Calculated properties

| compound | symmetry | theory | result |
|---|---|---|---|
| Nb9O25P | C2 | r²SCANh | calculated minimum direct band gap 3.74 eV; density 4.52 g/cm^3 |
| Ba2CaO6Te | Fm-3m | r²SCAN | atomic volume 15 Å³/atom |